Simulation summary

Calculations on Mn replacing Mg (Mn<sub>Mg</sub>) in normal spinel magnesium aluminium oxide with r²SCAN yield a nearest-neighbor Mn-O distance (charge state +3) of 1.72 angstrom, a manganese displacement from the lattice site in the +3 charge state of 0.01 angstrom, a nearest-neighbor Mn-O distance (charge state 0) of 2.00 angstrom and a manganese displacement from the lattice site in the 0 charge state of 0.00 angstrom.